Computed values

1. Au₃Ta₂ (space group P4/nmm): r2SCAN meta-GGA mean atomic volume 17.4 Å^3/atom